Within PBEsol, Ru₂Ni₃Cu₂ (112̄0) [#160] (6.4 Å slab) is found to have a density of states within about 0.2 eV of the Fermi energy of 1.263 states/eV per atom, a spin polarization near the Fermi level of -32.99 % and a largest atomic spin magnetic moment of 0.597 μ_B.

VPd₂NiGe₂ (001) [#11] (7.2 Å slab) was studied in PBEsol, where its density of states within about 0.2 eV of the Fermi energy equals 0.689 states/eV per atom, its spin polarization near the Fermi level equals 32.43 % and its largest atomic spin magnetic moment equals 1.532 μ_B.

CoPtNi3 [R3m] was studied in MVS, where its density of states within about 0.2 eV of the Fermi energy equals 1.263 states/eV per atom, its spin polarization near the Fermi level equals -78.13 % and its largest atomic spin magnetic moment equals 1.961 μ_B.

Within r2SCAN+SOC, the (100) surface of Hf3NbCN2 [I4mm] (6.7 Å film) is found to have a density of states within about 0.2 eV of the Fermi energy of 0.415 states/eV per atom.

Within r2SCAN+SOC, SrPtZn (010) [#62] (8.9 Å slab) (remark: doubtful) is found to have a density of states within about 0.2 eV of the Fermi energy of 0.386 states/eV per atom.

LaZnAsN (112̄0) [#160] (5.9 Å slab) was studied in mBEEF, where its density of states within about 0.2 eV of the Fermi energy equals 0.761 states/eV per atom.

Within r²SCAN, LiSrZnF₆ (112̄0) [#149] (7.7 Å slab) is found to have a density of states within about 0.2 eV of the Fermi energy of 0.837 states/eV per atom.

A (100)-oriented film of Pt₂AgZn₂ (about 7 Å thick, orientation given in the ordered crystal's axes, with nickel in place of the outermost platinum) was studied in r²SCAN, where its density of states within about 0.2 eV of the Fermi energy equals 0.406 states/eV per atom.

Within r2SCAN+rVV10, Be₂Hf [#191] is found to have a density of states within about 0.2 eV of the Fermi energy of 0.487 states/eV per atom and an average band velocity magnitude at E_F of 5.586 10⁵ m/s.

The (11-20) surface of AuInBi [P3m1] (4.7 Å film) was studied in HSE06, where its density of states within about 0.2 eV of the Fermi energy equals 0.448 states/eV per atom.

The (010) surface of TiCoSi [P21/m] (7.3 Å film) was studied in r²SCAN, where its density of states within about 0.2 eV of the Fermi energy equals 0.786 states/eV per atom.

Within r2SCAN+D3(BJ)-ATM, SrCa₂MgAu₄ (101̄0) [#166] (5.7 Å slab) (remark: doubtful) is found to have a density of states within about 0.2 eV of the Fermi energy of 0.599 states/eV per atom.

Within r2SCAN+rVV10, NiAgZn₄ (100) [#12] (17.2 Å slab) (remark: doubtful) is found to have a density of states within about 0.2 eV of the Fermi energy of 0.298 states/eV per atom.

Within r²SCAN, MgPd8 [I4/mmm] is found to have a density of states within about 0.2 eV of the Fermi energy of 1.157 states/eV per atom.

Ti₅Ta (101̄0) [#189] (4.3 Å slab) was studied in r²SCAN, where its density of states within about 0.2 eV of the Fermi energy equals 2.206 states/eV per atom.

The (100) surface of La4Pd2Ag5 [P2/m] (14.8 Å film) was studied in HSE06, where its density of states within about 0.2 eV of the Fermi energy equals 0.647 states/eV per atom.

Within r2SCAN+D3(BJ), V₃C (100) [#59] (10.4 Å slab) is found to have a density of states within about 0.2 eV of the Fermi energy of 1.023 states/eV per atom.

The (010) surface of Sc6Ir5Pt [Cmmm] (6.6 Å film) was studied in HSE06, where its density of states within about 0.2 eV of the Fermi energy equals 0.334 states/eV per atom.

Within PBEsol, Nb₃Ir₄Zn (110) [#123] (6.1 Å slab) is found to have a density of states within about 0.2 eV of the Fermi energy of 1.026 states/eV per atom.

Within HSE06, ZrTiAs₂Te₂ [#44] is found to have a density of states within about 0.2 eV of the Fermi energy of 0.075 states/eV per atom.

Within PBEsol, Ag₃Al (112̄0) [#187] (7.2 Å slab) is found to have a density of states within about 0.2 eV of the Fermi energy of 0.276 states/eV per atom.

The (100) surface of PdAu [Pmma] (7.0 Å film) was studied in optB88-vdW, where its density of states within about 0.2 eV of the Fermi energy equals 0.961 states/eV per atom.

Cu₃Al₄ (112̄0) [#160] (5.5 Å slab) was studied in r²SCAN (remark: doubtful: the cells may differ in a second way, such as a distortion that only some of them made, so their differences needn't come from the stated change), where its density of states within about 0.2 eV of the Fermi energy equals 0.410 states/eV per atom.

CaCuBi (110) [#216] (9.3 Å slab) was studied in PBEsol, where its density of states within about 0.2 eV of the Fermi energy equals 0.135 states/eV per atom.

Within TASK, tungsten digermanide (101) [#139] (12.3 Å slab) is found to have a density of states within about 0.2 eV of the Fermi energy of 0.360 states/eV per atom.

Within PBEsol, the (100) surface of HfRuPdGa [I-4m2] (4.2 Å film) is found to have a density of states within about 0.2 eV of the Fermi energy of 0.641 states/eV per atom.

Sc₃RhIn₃Sn₂ (101̄0) [#189] (19.0 Å slab) was studied in r2SCAN+SOC, where its density of states within about 0.2 eV of the Fermi energy equals 0.376 states/eV per atom.

The (11-20) surface of WTiSiC3 [P3m1] (9.5 Å film) was studied in r²SCAN, where its density of states within about 0.2 eV of the Fermi energy equals 0.287 states/eV per atom.

Within HSE06, Hf₃SiC (110) [#63] (6.5 Å slab) is found to have a density of states within about 0.2 eV of the Fermi energy of 0.325 states/eV per atom.

Within r²SCAN, a (110)-oriented film of Zr₅In₃ (film thickness ca. 8 Å, Miller indices {101} in the underlying tetragonal lattice, Al substitution at the outermost In positions) is found to have a density of states within about 0.2 eV of the Fermi energy of 1.246 states/eV per atom.

MgLa₂Cu₂ [#127] was studied in PBEsol, where its density of states within about 0.2 eV of the Fermi energy equals 0.931 states/eV per atom.

Co₃Cu₂Al₂ (112̄0) [#160] (6.5 Å slab) was studied in PBEsol, where its density of states within about 0.2 eV of the Fermi energy equals 0.804 states/eV per atom, its spin polarization near the Fermi level equals -50.06 % and its largest atomic spin magnetic moment equals 1.867 μ_B.